Calculated properties

the reaction MoBr4* + SiCl3* → MoBr3* + SiBrCl3* on Si-terminated Mo3Si(110) by rev-vdW-DF2 (remark: this method missed its lab check) => activation barrier from the separately adsorbed reactants 0.91 eV
reaction cyclo[CCCHCHCHCH]* → CHCHCHCCCH* on Si-terminated hexagonal MoSi2(10-11) by optB88-vdW//rev-vdW-DF2 (remark: not checked against measurements) => reaction energy (each species adsorbed separately) 0.79 eV
non-crystalline Si3N4 with 4.3 surface NH2 and 4.3 surface NH per square nanometer, reaction N-H* + HfCl4 → N-HfCl3* + HCl at a full inhibitor layer of 1,2,4-triazole (bound by triazole + NH2* → C2H2N3* + NH3; 3.4 per nm²), at a gas pressure of 10 Pa, in a 1.16 nm² simulation cell by transition-state theory on ωB97M-V//r²SCAN+rVV10 (remark: not checked against measurements; its edge-sharing tetrahedra may be unusually reactive; one patch of a glass that a learned potential made; the slab has a lower form; with estimated vibrations) => Arrhenius activation energy of the reaction from the adsorbed state (250 °C) 2.07 eV, log10 of the rate constant of the reaction from the adsorbed state in s⁻¹ (250 °C) -6.9, log10 of the reverse rate constant in s⁻¹ (250 °C) 7.6, Arrhenius activation energy of desorption of the gaseous product (250 °C) 0.30 eV, log10 of the rate constant of desorption of the gaseous product in s⁻¹ (250 °C) 12.9, log10 of the reaction probability per collision (250 °C) -7.7
m-zirconium dioxide, F atom occupying an O lattice site, charge 0, spin 1/2, on the O site with 3 Zr at a mean 2.09 Å, about C1 symmetry, nucleus: Zr with 7 O at 2.08 to 2.27 Å, 3.25 Å from the atom with the most spin by DD-PBE0 on HSE06 geometries (remark: hardly checked against measurements for such a metal; much of the isotropic part may be the PAW potential's error; the isotropic part is numerically unsure by about 3 MHz; the orbital term is left out, and may be large; the isotropic part lacks core polarization) => isotropic ⁹¹Zr hyperfine coupling a 31.2 MHz
Mo self-diffusion along the Σ13 (510)[001] symmetric tilt grain boundary in bcc Mo by DFT-PBEsol (remark: the same calculation in r2SCAN missed its lab check; may depend on the cell's width) => activation energy including any defect formation (along [1-50]) 3.64 eV, activation energy in the easiest direction minus the bulk's -2.31 eV
the reaction CCH2CHC* + O* → CCHCHC* + OH* on Ru(0001) by RPBE//rev-vdW-DF2 => activation barrier from the separately adsorbed reactants 1.65 eV
low-cristobalite SiO2 (101) facet terminated by single silanols at 4.9/nm², C atom (in a molecule with no bond to the surface; bonded to 3 H and C; one of 2 alike) of intact adsorbed 3-hexyne, at a coverage of 0.61/nm² by HSE06 ΔSCF on r²SCAN+rVV10 geometries (remark: its lab check passed, but had no case like this) => core-level C 1s binding energy (from the vacuum level of the adsorbate-free surface, calibrated to one measured line) 290.15 eV
4H-silicon carbide, F atom occupying a C lattice site complexed with a F interstitial defect, 4H polytype, charge +1, spin 1/2, on the quasi-cubic site of C, about C1 symmetry, nucleus: F with 2 Si at 1.76 to 1.82 Å, part of the defect, 1.82 Å from the atom with the most spin by DFT-HSE06 (remark: probably depends on the cell's size; in a test radical the isotropic part was over 25% off the all-electron value) => isotropic ¹⁹F hyperfine coupling a 788 MHz, axial ¹⁹F hyperfine coupling b (A∥ = a + 2b) 7.18 MHz
F-terminated m-HfO2(-111) (18.3 F nm⁻²), surface Hf atom (bonded to 4 O and 3 F; 2.7 Å below the adsorbate-free surface's top heavy atom) beside intact adsorbed SiMe3Cl, at a coverage of 0.76/nm² by r²SCAN+rVV10 (remark: the surface is metastable, as it has a lower form; a bond of the surface opens) => shortest bond length Hf-O 1.99 Å, longest bond length Hf-O 2.14 Å, shortest bond length Hf-F 2.06 Å, longest bond length Hf-F 2.24 Å
a (111) superlattice of perovskite SrTiO3 and BaTiO3, 1 and 3 cation planes in turn, stress-free, space group R3m, pseudocubic axes a ≤ b ≤ c by DFT (LDA) (remark: not checked against measurements) => lattice constant a 3.924 Å, lattice constant b 3.925 Å, lattice constant c 3.925 Å, volume per formula unit 60.44 Å³, mean bond angle at the anions that join octahedra 175.1 degrees
t-Hf0.5Zr0.5O2 (101) slab in vacuum (P42/nmc, 5 cation layers), indexed with a = 3.6 Å, b = 3.6 Å, c = 5.2 Å, Hf and Zr on alternating planes, each surface with 1 × (2 Cl in place of one O) per 45 Å² by r²SCAN+rVV10 (remark: the same calculation in HSE06 missed its lab check; the k-mesh can miss a band edge) => ionisation energy (from the bulk band edge, mean of both faces) 8.73 eV
NH* + O* → OH* + N* on the aluminum-terminated (110) surface of Al3Ti by rev-vdW-DF2 (remark: not checked against measurements) => reaction energy (each species adsorbed separately) 1.13 eV